Calculated properties

Y2Cu3GaGe4 (C222), lithium-for-copper substitution (4-fold site), 1 out of 9
functional: PBEsol
substitution energy: -0.48 eV

ordered W0.8Mo0.2C (P-6m2), tantalum-for-tungsten substitution (site 1 of 2), 1 out of 16
functional: r2SCAN
substitution energy: -0.21 eV

AgSbTe2 (I41/amd), germanium-for-antimony substitution, 1 out of 8
functional: HSE06
substitution energy: 0.28 eV

MgZrAu6 (C2/m), hafnium-for-zirconium substitution, 1 out of 4
functional: HSE06
substitution energy: 0.11 eV

ordered ZrIn0.5Al0.5 (I-4m2), titanium-for-zirconium substitution (site 1 of 2), 1 out of 18
functional: r²SCAN+D3(BJ)
substitution energy: 0.33 eV

MnN (Fm-3m), chlorine-for-nitrogen substitution, 1 out of 16
functional: HSE06
remark: not the ground state; doubtful: it includes the strain energy of another functional's geometry
substitution energy: 2.13 eV

Nb3S4 (P63/m), rhodium-for-niobium substitution, 1 out of 12
functional: HSE06
substitution energy: 2.33 eV

Al2NP (P-4m2), carbon-for-nitrogen substitution, 1 out of 8
functional: LDA
remark: doubtful: it includes the strain energy of another functional's geometry
substitution energy: 3.27 eV

ordered Mg0.5Zn0.5La2 (P4/mmm), tin-for-magnesium substitution, 1 out of 4
functional: r2SCAN
substitution energy: -1.36 eV

SrMn2Sb2 (P-3m1), tellurium-for-antimony substitution, 1 out of 12
functional: TM
remark: doubtful: it includes the strain energy of another functional's geometry
substitution energy: -0.36 eV

RbCl2 (I4/mmm), selenium-for-chlorine substitution (6-fold site), 1 out of 20
functional: LDA
remark: doubtful: it includes the strain energy of another functional's geometry
substitution energy: 2.70 eV

orthorhombic perovskite KNbO3, molybdenum-for-niobium substitution, 1 out of 6
functional: PBEsol
substitution energy: 2.67 eV

Ca6Sn2NF (I4/mmm), arsenic-for-tin substitution, 1 out of 6
functional: PBEsol
substitution energy: 0.10 eV

monoclinic ZnP2, gold-for-zinc substitution (site 2 of 2), 1 out of 16
functional: HSE06
remark: doubtful
substitution energy: 1.36 eV

ZrV2B2 (I4/mmm), molybdenum-for-vanadium substitution, 1 out of 10
functional: PET-MAD-S 1.6 (machine-learned potential)
substitution energy: 0.29 eV

Rh2PtIn (P4/mmm), cadmium-for-indium substitution, 1 out of 8
functional: GAM
remark: doubtful: it includes the strain energy of another functional's geometry
substitution energy: 1.04 eV